Computed values

Crystal  Space group  Functional  Theoretical band gap [eV]
CdHg2Zn2Se5  R3m  TASK  0.90